{"formula": "Ag8Al", "sg": "I4/mmm", "xc": "AM05", "density of states within about 0.4 eV of the Fermi energy [states/eV per atom]": 0.284}
{"formula": "MgScGa", "sg": "P31m", "case": "V_Sc⁰, 27-atom cell", "xc": "DFT (LDA)", "density of states within about 0.4 eV of the Fermi energy [states/eV per atom]": 0.525}
{"formula": "Y6SiS5", "sg": "C2/m", "case": "Se_S (site 2 of 3), 20% Se", "xc": "TM", "density of states within about 0.4 eV of the Fermi energy [states/eV per atom]": 0.380}
{"formula": "Ti2CoCu", "sg": "P4mm", "case": "Nb_Ti (next to 2 Co, 4 Cu and 8 Ti), 1 in 16", "xc": "DFT-PBEsol", "density of states within about 0.4 eV of the Fermi energy [states/eV per atom]": 1.029, "spin polarisation near the Fermi level [%]": -14.59, "total spin magnetic moment of the cell [μB]": 4.667, "largest local magnetic moment (spin contribution) [μB]": 0.656}
{"formula": "Mg2Rh9Zn", "sg": "P4/mmm", "case": "Cu_Rh (site 1 of 4), 1 in 36", "xc": "HISS", "density of states within about 0.4 eV of the Fermi energy [states/eV per atom]": 0.566}
{"formula": "YNi2Zn3", "sg": "P6/mmm", "case": "Sr_Y, 1 in 6", "xc": "DFT-r2SCAN", "density of states within about 0.4 eV of the Fermi energy [states/eV per atom]": 0.557}
{"formula": "La6Ge3I5", "sg": "P-1", "xc": "DFT-r2SCAN", "density of states within about 0.4 eV of the Fermi energy [states/eV per atom]": 0.248}
{"formula": "Sc2Hf2Zr", "sg": "R-3m", "case": "Hf_i⁰, 35-atom cell", "xc": "vdW-DF2", "remark": "doubtful: a label or description may not fit the structure that was computed", "density of states within about 0.4 eV of the Fermi energy [states/eV per atom]": 1.423}
{"formula": "Ta8Zn", "sg": "I4/mmm", "case": "neutral Ta vacancy (next to 12 Ta and 2 Zn), 27-atom cell", "xc": "DFT-HSE06", "density of states within about 0.4 eV of the Fermi energy [states/eV per atom]": 0.828}
{"formula": "Sc2Zr2Se5S", "sg": "Pm", "xc": "SCAN", "density of states within about 0.4 eV of the Fermi energy [states/eV per atom]": 0.275}
{"formula": "CaYIr2Ga", "sg": "C2", "xc": "DFT-r2SCAN", "density of states within about 0.4 eV of the Fermi energy [states/eV per atom]": 0.473}
{"formula": "Ca2MgZn4Al3", "sg": "C222", "case": "Ni_Al (5-fold site), 1 in 9", "xc": "HSE03", "density of states within about 0.4 eV of the Fermi energy [states/eV per atom]": 0.424}
{"formula": "YScZnIn", "sg": "F-43m", "case": "V_In⁰, 32-atom cell", "xc": "DFT-HSE06", "density of states within about 0.4 eV of the Fermi energy [states/eV per atom]": 0.584}
{"formula": "Ti9In3O2", "sg": "P-3m1", "case": "Zr_Ti (13-fold site), 1 in 18", "xc": "r²SCAN+SOC", "density of states within about 0.4 eV of the Fermi energy [states/eV per atom]": 0.935}
{"formula": "VRh3", "sg": "Pm-3m", "case": "Cu substituting for V, 1 in 8", "xc": "DFT-r2SCAN", "density of states within about 0.4 eV of the Fermi energy [states/eV per atom]": 0.772}
{"formula": "Ca4MgAg3", "sg": "P4/mmm", "case": "Au_Ag (site 2 of 3), 1 in 12", "xc": "r²SCAN+D3(BJ)", "density of states within about 0.4 eV of the Fermi energy [states/eV per atom]": 0.691}